Computed values

## monoclinic CsCrP2S7 (C2, no. 5)
r2SCAN meta-GGA results
gap slope with pressure: 11.6 meV/GPa
computed gap slope with log volume: -0.15 eV
log moment slope with log volume: 0.06
hydrostatic bulk modulus: 13.2 GPa

## rhombohedral Ca2LaMg9 (R-3m, no. 166)
r2SCAN meta-GGA results
nearest neighbours (Mg–Mg): 3.05 Å
nearest neighbours (Ca–Mg): 3.55 Å
nearest neighbours (La–Mg): 3.55 Å

## tetragonal ordered Mg0.5Hg0.5Te (I-42d, no. 122)
r2SCAN+rVV10 results
gap slope with pressure: 89.8 meV/GPa
computed gap slope with log volume: -3.64 eV
computed least direct gap slope with log volume: -3.64 eV
hydrostatic bulk modulus: 40.6 GPa

## Cs3SrMg2Cl9 (P-3m1)
r2SCAN+rVV10 results
nearest neighbours (Mg–Cl): 2.48 Å
nearest neighbours (Sr–Cl): 2.81 Å
nearest neighbours (Cs–Cl): 3.65 Å

## orthorhombic La4AuTe3 (Cmmm, no. 65)
r2SCAN+rVV10 results
nearest neighbours (La–Au): 3.08 Å
nearest neighbours (La–Te): 3.20 Å

## rhombohedral RbLaCo2Cl8 (R-3, no. 148)
HSE06 hybrid DFT results
computed least direct gap: 4.40 eV

## trigonal HfZrCS (P-3m1, no. 164)
r2SCAN meta-GGA results
shear modulus: 126 GPa
Young's modulus: 306 GPa
Poisson ratio: 0.21
density: 8.58 g/cm³
hydrostatic bulk modulus: 178 GPa
universal anisotropy index: 0.08

## YSc5Au6 (Immm)
r2SCAN meta-GGA results
unscreened plasma energy of free electrons: 4.73 eV
lowest plasmon: 11.96 eV
plasmonic quality −ε1/ε2 at 633 nm: 0.54
sunlight absorbed by an opaque piece: 41 %
daylight through a 10 nm film: 58 %
width of hyperbolic range: 0.00 eV